We ran PBE on a sheet of Sn4Se3STe4 (+2% biaxial strain in its plane) and found that its avg. in-plane σ2D (tension > 0) is 1.099 N/m.
When an ultrathin sheet of CuSnO₂ (+1.5% in-plane biaxial strain) is calculated with r2SCAN, the avg. in-plane σ2D (tension > 0) is 1.647 N/m.
When a sheet of HfTe5 (-1.5% biaxial strain in its plane) is calculated with PBE, the avg. in-plane σ2D (tension > 0) is -1.101 N/m.
When an ultrathin sheet of HfSTe (-0.5% in-plane biaxial strain) is calculated with r2SCAN, the avg. in-plane σ2D (tension > 0) is -0.416 N/m.
When an ultrathin sheet of Sb₂Se₂Te (+3% in-plane biaxial strain) is calculated with r2SCAN, the avg. in-plane σ2D (tension > 0) is 2.427 N/m.
When an ultrathin sheet of Hf₃S₅Te (+3% in-plane biaxial strain) is calculated with PBE, the avg. in-plane σ2D (tension > 0) is 2.301 N/m.
When an ultrathin sheet of Sn₂BiNbO₆ (+3.2% in-plane biaxial strain) is calculated with r2SCAN, the avg. in-plane σ2D (tension > 0) is 3.722 N/m.
When an ultrathin sheet of ordered W₀.₅Mo₀.₅O₃ (-1.5% in-plane biaxial strain) is calculated with PBE, the avg. in-plane σ2D (tension > 0) is -4.086 N/m.
When an ultrathin sheet of GeSb₂S₄ (-0.5% in-plane biaxial strain) is calculated with PBEsol (remark: doubtful), the avg. in-plane σ2D (tension > 0) is -0.730 N/m.
We ran PBE+D3 on an ultrathin sheet of As (-2% in-plane biaxial strain) and found that its avg. in-plane σ2D (tension > 0) is -1.581 N/m.
We ran PBE on an ultrathin sheet of WS₂ (+2% in-plane biaxial strain) and found that its avg. in-plane σ2D (tension > 0) is 2.569 N/m.
We ran LDA on an ultrathin sheet of ordered W₀.₅Mo₀.₅Se₂ (+1.5% in-plane biaxial strain) and found that its avg. in-plane σ2D (tension > 0) is 2.158 N/m.